Calculated properties

transition-state theory with Eckart tunneling on ωB97M-V//ωB97X-D3(BJ) gives the gas-phase ligand exchange Pt(acac)2 + AlI3 → Pt(acac)I + Al(acac)I2 (acac: acetylacetonate) (remark: not checked against measurements; a far lower saddle may exist; overstated, as the saddle lies below the reactants; the pair may be trapped as a complex; another path may be far faster) a log10 of the high-pressure-limit rate constant (cm³ molecule⁻¹ s⁻¹) at 100 °C of -15.2, a log10 of the high-pressure-limit rate constant (cm³ molecule⁻¹ s⁻¹) at 200 °C of -15.4, a log10 of the high-pressure-limit rate constant (cm³ molecule⁻¹ s⁻¹) at 300 °C of -15.5 and a log10 of the high-pressure-limit rate constant (cm³ molecule⁻¹ s⁻¹) at 400 °C of -15.6.
r2SCAN+rVV10 gives a lone Ir adatom at a step of Pt(100) whose edge runs along a close-packed row (remark: this method missed its lab check on metal adatoms; the adatom is metastable, as it's lower once it enters or rearranges the surface; the program warned about an electronic state; functionals disagree on its spin) an energy change on adsorbing a free atom at the step's foot (negative if bound) of -6.286 eV.
RPBE//rev-vdW-DF2 gives the reaction Ru(dmbd)(CO)3* → Ru(CH3C(CH)C(CH2)CH3)(CO)3* + H* on Ru(10-15) precovered with 11.8 H per nm² (1.69 nm² cell, dmbd: 2,3-dimethylbutadiene) an E_TS relative to the gas-phase reactant of 1.48 eV.
r2SCAN ΔSCF predicts that an In atom (neighbours O at 2.08, 2.09, 2.12, 2.14 and 2.22 Å; nearest metal Zn at 2.96 Å) in a-InGaZnO (In:Ga:Zn = 1:1:4) (pristine structure from quench run 5) (remark: not checked against measurements; a learned potential made the glass) has a XPS chemical shift ΔE_b of the In 3d level relative to its mean in the defect-free film of -0.05 eV.
rev-vdW-DF2 predicts that solid Si3O2Cl8 (SMILES Cl[Si](Cl)(Cl)O[Si](Cl)(Cl)O[Si](Cl)(Cl)Cl) (molecular solid crystallizing in Pnma with 4 formula units in the primitive cell) (remark: this method missed its lab check on differences between like compounds; melting and decomposition are ignored; this functional's sublimation energies depend on the pseudopotentials) has a log10 vapour pressure (Pa) at 0 °C of -0.8.
transition-state theory on r2SCAN+rVV10 predicts that the reaction H(g) + H* → H2(g) (abstraction by a radical) at a surface N atom on H-precovered InN(000-1) (H on 3 of every 4 surface atoms, 1.30 nm² slab cell) (remark: this method missed its lab check on barriers; a lower path may exist) has a decadic logarithm of the rate per available site in 1/s, from the gas phase over the barrier, at 1 Torr and 400 °C of 4.8, a decadic logarithm of the rate per available site in 1/s, from the gas phase over the barrier, at 1 Torr and 550 °C of 5.0 and a decadic logarithm of the rate per available site in 1/s, from the gas phase over the barrier, at 1 Torr and 700 °C of 5.1.
r2SCAN gives an In atom (neighbours O at 2.09, 2.09 and 2.18 Å; H at 2.00 Å; nearest metal In at 2.98 Å; 1.88 Å from the defect) with the most spin in its sphere at an O vacancy holding one H (charge 0; as H on metal; the missing O was bonded to 4 In; nearest metals In at 1.9 Å, In at 2.0 Å, In at 2.5 Å, In at 2.9 Å and In at 4.1 Å) in a-InGaZnO (In:Ga:Zn = 10:1:1) (remark: a learned potential made the glass; it may ionize in a larger cell; this form is never the stable one in HSE06) a local s spin magnetization inside the PAW sphere of 0.056 electrons, a p spin population ρ_p inside the atom's PAW sphere of 0.057 electrons and a d-projected spin population within the atomic PAW sphere of 0.011 electrons.
RPBE on r2SCAN geometries gives Pd at the Ta position in TaB2 (P6/mmm) (remark: not checked against measurements) a heat of solution of palladium (references: bulk Pd and bulk Ta) of 2.23 eV.
HSE06 on r2SCAN geometries gives an O atom (bonded to 1 In and 2 Ga at 1.82 to 2.25 Å) in a-InGaZnO (In:Ga:Zn = 3:1:1) (pristine structure from quench run 7) (remark: such values missed their lab check; a learned potential made the glass) a ¹⁷O QCC (C_Q) of 4.10 MHz.
TASK on r2SCAN geometries predicts that GaAs (space group F-43m) doped with P to 1.4×10²¹ cm⁻³ (6.25% substitution of As) (periodic charge-neutral doping, pristine r2SCAN lattice constants, SOC not included) (remark: not checked against measurements) has a computed host bandgap before doping of 1.537 eV and a computed gap between occupied and unoccupied bands of the doped supercell at the sampled k-points of 1.572 eV.
DD-PBE0 on HSE06 geometries gives C on Si's site next to Sc on Si's site in 4H-SiC (P63mc) (4H polytype, charge 0, spin 1/2, on the hexagonal site of Si and the quasi-cubic site of Si, about Cs symmetry, nucleus: C with 3 C at 1.41 to 1.55 Å, part of the defect, 2.74 Å from the atom with the most spin) an A_iso(¹³C) of 9.19 MHz, a dipolar ¹³C hyperfine coupling constant T (A∥ = a_iso + 2T) of -1.66 MHz and an atomic spin population (Voronoi partitioning) of -0.008 electrons.
RPBE//rev-vdW-DF2 predicts that the reaction SiH3CH3* → CH3* + SiH3* on Si-terminated PtSi(011) (axes b < a < c) precovered with 4.4 PF3 per nm² (lateral cell area: 1.58 nm²) (remark: not checked against measurements; the layer rearranges into a lower form than its reference; an adsorbed state may be short-lived; the search may have missed a lower arrangement of the layer) has a reaction energy with each species adsorbed separately of -0.49 eV.
r2SCAN-D4/SMD//B3LYP-D4 with 12 explicit outer waters predicts that the 0/−1 couple [Cu(C8H4O4)(H2O)4]/[Cu(C8H4O4)(H2O)2]⁻ in water, with 2 H2O released (ligand, in any protonation state: phthalate) (remark: the method's mean absolute error on like measurements is 0.30 V) has an E° vs SHE of -0.06 V.
HSE06-D3(BJ)//r2SCAN+rVV10 gives the reaction O-SiH2Me* + H2O → O-SiHMe(OH)* + H2 (co-reactant's ligand exchange; following O-H* + SiH3Me → O-SiH2Me* + H2; the grafted Si is bonded to one O of the surface) on OH-functionalized amorphous SiO2 (4.1 groups/nm²) (lateral cell size 1.45 nm²) (remark: r2SCAN+rVV10 missed its lab check on barriers; one patch of a glass that a learned potential made) a transition-state energy above the adsorbed reactants of 1.32 eV, a TS energy relative to isolated reactants of 0.69 eV and a reverse barrier height measured from the adsorbed product state of 1.86 eV.
r2SCAN predicts that an O atom (bonded to 4 Ga; 3.88 Å from the defect) at interstitial H (charge -1; as a hydroxyl; nearest metals Ga at 2.4 Å, Ga at 2.6 Å, Ga at 2.8 Å, Ga at 2.8 Å and Ga at 2.9 Å) in amorphous Ga2O3 (a-Ga2O3) (remark: not checked against measurements; a learned potential made the glass; metals trap two of the electrons; without the cell's charged background, about 0.2 eV higher per unit of positive charge; with the core hole its sign may differ) has a ΔE_B(O 1s, initial state) with respect to the pristine-film O average of 0.46 eV and an initial-state ΔBE(O 1s) vs. the same atom without the defect of 0.05 eV.
G0W0@ωB97X-D3(BJ)//ωB97X-D3(BJ) gives gaseous PCl2(SMe) (name: dichloro(methanethiolato)phosphine) (remark: not checked against measurements) an IE of occupied level 10, numbered from the top with degenerate levels merged of 21.8 eV, an IE of occupied level 11, numbered from the top with degenerate levels merged of 24.8 eV, an IE of occupied level 12, numbered from the top with degenerate levels merged of 25.3 eV and an IE of occupied level 13, numbered from the top with degenerate levels merged of 26.8 eV.